Simulation summary

Within optB88-vdW//r2SCAN+rVV10, the reaction [C2H5S]* + Ru(tmm)(CO)3 → [C2H5S]Ru(tmm)(CO)2* + CO (Ru(tmm)(CO)3 = tricarbonyl(trimethylenemethane)ruthenium) at a full inhibitor layer of diethyl sulfide (bound by Et2S → C2H5S* + C2H5*; 2.2 per nm²) on clean (100) surface of TiN (1.78 nm² surface unit cell) (remark: not checked against measurements; other bonds change too) is found to have a reaction energy from the separated reactants to the adsorbed products of -0.31 eV.
Within transition-state theory on HSE06-D3(BJ)//r2SCAN+rVV10, HfCl4 adsorbed on a full inhibitor layer of phenylphosphonic acid (bound by PhPO3H2 + OH* → PC6H5O3* + H* + H2O; 3.3 per nm²) on a-HfO₂ with an OH site density of 6.7 sites/nm² (A = 1.19 nm², P = 10 Pa) (remark: not checked against measurements; it binds more strongly between the inhibitors; one patch of a glass that a learned potential made; rates may be too high at low temperature; with estimated vibrations) is found to have a log₁₀ of the equilibrium fractional surface coverage of the undissociated molecule at 250 °C, reactions excluded of -2.9.
Si(NCO)4 adsorbed on a full inhibitor layer of (dimethylamino)trimethylsilane (bound by SiMe3(NMe2) + H* → SiC3H9* + C2H7N; 0.7 per nm²) on SiOCH model surface of methylated a-SiO₂ (2.8 Si-CH₃/nm², 1.4 OH/nm²) (A = 1.45 nm², P = 10 Pa) was studied in transition-state theory on rev-vdW-DF2//r2SCAN+rVV10 (remark: not checked against measurements; one patch of a glass that a learned potential made; the slab may have a lower form; with estimated vibrations), where its log₁₀ of the equilibrium fractional surface coverage of the undissociated molecule at 250 °C, reactions excluded equals -8.4.
The reaction Ru(EtCp)2 → C14H17Ru* + H* (by C-H scission; Ru(EtCp)2 = bis(ethylcyclopentadienyl)ruthenium) at a full inhibitor layer of benzoic acid (bound by PhCOOH → C7H5O2* + ½ H2; 1.9 per nm²), less one molecule per cell, on pristine Ru(0001) (1.57 nm² surface unit cell) was studied in rev-vdW-DF2//r2SCAN+rVV10 (remark: not checked against measurements; an unconfirmed saddle; the inhibitors move aside, over an unknown barrier), where its ETS − E(separated reactants) equals -1.13 eV, its barrier height measured from the adsorbed state equals 1.00 eV and its ΔETS, inhibited minus uninhibited surface, each at its best site equals 0.70 eV.